First-principles data

According to HSE12s, orthorhombic intermetallic Pt5Pb (space group Cmmm) (remark: without LO-TO splitting) has a top optical phonon of 174 cm⁻¹. According to HISS, RbAgZnSe2 (space group Cmme) (remark: doubtful) has a hole mass (harmonic mean over directions) of 0.604 m_e.